compound; space group; system; theory; result
barium titanium tin oxide Ba3Ti2SnO9; Cmmm; -1% (001) biaxial strain; PBE; "lattice constant a 5.703 Å; unit-cell parameter b 17.11 Å; c 4.118 Å; calculated density 6.368 g cm⁻³; mean NN distance 2.163 Å; minimum first-shell distance around Ti 1.967 Å"
tantalum titanium oxide TaTiO4; P-421m; with the lattice vectors of TaNbO4; LDA; highest spin magnetic moment among all atomic sites 0.000 Bohr magnetons